Computed values

With RPBE on r2SCAN geometries, we obtain for an antimony substitutional on silicon in MoSi₂ (molybdenum disilicide) (I4/mmm) (chemical-potential range limited by precipitation of the pure elements or by vacancies forming spontaneously, without other compounds as competing phases) (remark: not checked against measurements; may not be converged with the cell's size) a solution energy of Sb under Mo-rich conditions, relative to bulk Sb of 1.55 eV and a solution energy of Sb under Si-rich conditions, relative to bulk Sb of 2.24 eV. Calculations on amorphous La₂Si₂O₇ with one added Zn atom (q = 0, average of the lowest-energy sites of the cells) with PBEsol on r2SCAN geometries (remark: not checked against measurements; a learned potential made the glass) yield a dissolution energy relative to bulk Zn of 1.61 eV and a formation energy with μ_Zn set to the energy of an isolated Zn atom of 0.03 eV. Calculations on a germanium substitutional on titanium in RuTi (Pm-3m) with DFT (r2SCAN) (remark: not checked against measurements) yield a solution energy of Ge relative to bulk Ge and bulk Ti of 0.51 eV. With RPBE on rescaled r2SCAN geometries, we obtain for N at a vacancy trap on the Si sublattice of TiSi₂ (titanium disilicide) (Cmcm) (lowest-energy Si site, N coordinated by 3 Si and 2 Ti, vacancy formation energy included, N from NH₃ with H₂ released, Si referenced to the pure element) (remark: not checked against measurements) an E_sol (no ZPE) of 2.45 eV and a ΔE_sol (with r2SCAN ZPE correction) of 2.05 eV. With optB86b-vdW on r2SCAN geometries, we obtain for a palladium substitutional on hafnium in HfN (hafnium mononitride) (Fm-3m) (chemical-potential range limited by precipitation of the pure elements or by vacancies forming spontaneously, without other compounds as competing phases) (remark: not checked against measurements) a solution energy of Pd under Hf-rich conditions, relative to bulk Pd of 3.61 eV and a solution energy of Pd under N-rich conditions, relative to bulk Pd of 1.96 eV. Calculations on one Xe atom in bond-switching model of amorphous SiO₂ at normal density (lowest-energy site in one cell, centered 3.67 Å from the nearest atom of the pristine glass, shortest contact Xe–O 3.69 Å) with r2SCAN on r2SCAN+rVV10 geometries (remark: not checked against measurements; the glass is a bond-switching model) yield a ΔE_sol (free gas → dissolved state, negative if exothermic) of -0.12 eV. With optB86b-vdW on r2SCAN geometries, we obtain for a silver substitutional on aluminum in ScAl (Pm-3m) (remark: not checked against measurements) a solution energy of Ag relative to bulk Ag and bulk Al of 0.39 eV. Calculations on a lithium substitutional on molybdenum in Mo₂N (dimolybdenum nitride) (I4₁/amd) with DFT (r2SCAN) (remark: not checked against measurements; the host's order may not be its lowest; the perfect host can distort, which makes this less sure; the ideal crystal is unstable in this method; may not be converged with the cell's size) yield a solution energy of Li relative to bulk Li and bulk Mo of -1.21 eV. Calculations on an extra Sb atom in amorphous WSi2 (relaxed from the largest voids, mean over sites) with PBEsol on r2SCAN geometries (remark: not checked against measurements; a learned potential made the glass) yield a dissolution energy relative to bulk Sb of 1.26 eV. With DFT (r2SCAN), we obtain for Ar at a vacancy trap on the Ti sublattice of Ti₂AlC (P6₃/mmc) (Ar coordinated by 5 Ti + 7 Al, with an Al_Ti antisite, including the vacancy formation energy, μ_Ar from Ar gas, μ_Ti of elemental Ti) (remark: not checked against measurements) an E_sol (no ZPE) of 6.53 eV and a solution energy E_sol including zero-point energy of 6.57 eV. Calculations on P trapped at a vacancy in Ta (Im-3m) (P next to 14 Ta, including the vacancy's formation, P taken from P2 gas) with PBEsol on rescaled r2SCAN geometries (remark: not checked against measurements) yield an E_sol (no ZPE) of -1.65 eV and a ΔE_sol (with r2SCAN ZPE correction) of -1.65 eV. Calculations on amorphous TiB₂ with one added Mg atom (starting positions at the largest voids, after relaxation, mean over sites) with DFT (r2SCAN) (remark: not checked against measurements; a learned potential made the glass; the glass settled further at some sites; an estimate, as the glass settled further at some sites) yield a dissolution energy relative to bulk Mg of 0.30 eV. Calculations on amorphous La₂Si₂O₇ with one added La atom (charge +2, Fermi level at the gap centre, ⟨lowest-energy site⟩ averaged over the simulation cells) with DD-PBE0 on r2SCAN geometries (remark: not checked against measurements; a learned potential made the glass; charge or spin leaves the guest in some cells) yield a formation energy with μ_La set to the energy of an isolated La atom of -7.10 eV. Calculations on one H2O molecule in amorphous MgAl2O4 (at one cell's lowest site, centred 2.18 Å from the nearest atom of the undisturbed glass, closest contact H to O 1.65 Å) with rev-vdW-DF2 on r2SCAN+rVV10 geometries (remark: not checked against measurements; a learned potential made the glass; bonds of the glass change; for the intact gas, which may also react with the glass) yield a ΔE_sol (free gas → dissolved state, negative if exothermic) of -0.60 eV. With PBEsol on r2SCAN geometries, we obtain for amorphous Ti₃₅Al₁₅N₅₀ with one added Mg atom (starting positions at the largest voids, after relaxation, mean over sites) (remark: not checked against measurements; a learned potential made the glass; an estimate, as the glass settled further at some sites) a dissolution energy relative to bulk Mg of -0.25 eV. Calculations on Mg on Al's site in IrAl (Pm-3m) with RPBE on r2SCAN geometries (remark: not checked against measurements) yield a solution energy of Mg relative to bulk Mg and bulk Al of 0.32 eV. With r2SCAN+rVV10 on r2SCAN geometries, we obtain for amorphous GeS₂ with one added Co atom (charge +3, Fermi level at the gap centre, ⟨lowest-energy site⟩ averaged over the simulation cells) (remark: not checked against measurements; a learned potential made the glass; the guest binds to a flaw of the glass in some cells; charge or spin leaves the guest in some cells) a dissolution energy relative to bulk Co of 3.12 eV and a formation energy with μ_Co set to the energy of an isolated Co atom of -1.77 eV. With RPBE on r2SCAN geometries, we obtain for Ga on Ni's site in Ni2Al3 (P-3m1) (rich limits set by the pure elements or spontaneous vacancies, ignoring other compounds) (remark: not checked against measurements) a solution energy of Ga under Ni-rich conditions, relative to bulk Ga of 1.57 eV and a solution energy of Ga under Al-rich conditions, relative to bulk Ga of 0.08 eV. Calculations on Sn on Au's site in AuAl2 (Fm-3m) (rich limits set by the pure elements or spontaneous vacancies, ignoring other compounds) with DFT (r2SCAN) (remark: not checked against measurements) yield a solution energy of Sn under Au-rich conditions, relative to bulk Sn of 1.92 eV and a solution energy of Sn under Al-rich conditions, relative to bulk Sn of 0.47 eV. Calculations on a lithium substitutional on aluminum in Ta₂AlC (P6₃/mmc) with optB86b-vdW on r2SCAN geometries (remark: not checked against measurements) yield a solution energy of Li relative to bulk Li and bulk Al of 1.18 eV. With r2SCAN+rVV10, we obtain for one Kr atom in Sc₂O₃ in non-crystalline form (lowest-energy site in one cell, centered 0.8 Å from the nearest atom of the pristine glass, shortest contact Kr–O 2.69 Å) (remark: not checked against measurements; a learned potential made the glass; bonds of the glass change) a ΔE_sol (free gas → dissolved state, negative if exothermic) of 2.84 eV and a zero-point energy correction to the solution energy of 0.03 eV. With PBEsol on r2SCAN geometries, we obtain for a magnesium substitutional on titanium in TiB₂ (titanium diboride) (P6/mmm) (remark: not checked against measurements; may not be converged with the cell's size) a solution energy of Mg relative to bulk Mg and bulk Ti of 3.36 eV. With DFT (r2SCAN), we obtain for interstitial antimony in WSi₂ (tungsten disilicide) (I4/mmm) (remark: not checked against measurements; may not be converged with the cell's size; it pushes an atom of Si off its site) a dissolution energy of Sb, referenced to bulk Sb of 9.02 eV. With DFT (r2SCAN), we obtain for Cl at a vacancy trap on the Pd sublattice of Pd₂Si (palladium silicide) (P-62m) (lowest inequivalent Pd site, Cl nearest neighbours: 6 Pd, 5 Si, host Si off lattice sites, including creation of the vacancy, HCl as Cl source (H₂ given off), removed Pd relative to pure Pd) (remark: not checked against measurements) an E_sol (no ZPE) of 3.35 eV and a solution energy E_sol including zero-point energy of 3.33 eV.